Computed values

- ZrVS2 (space group Pmma), on the lattice of ZrTiS2: HSE06 magnetic moment 0.41 μB/atom
- tetragonal Fe2RuPb3O9 (space group No. 123): r2SCAN (remark: doubtful) volume 12.0 Å³/atom
- tetragonal GaNiY2 (space group No. 123), same cell size and shape as Sc2NiGa: PBEsol+DMFT theoretical band gap 0.00 eV
- rhombohedral Be2BO3H (space group No. 167), (0001) in-plane biaxial strain of +1.5%: HSE06+BSE binding energy of the lowest direct exciton 1.396 eV, energy of the lowest bright exciton 6.313 eV, refractive index at 589 nm with excitons 1.668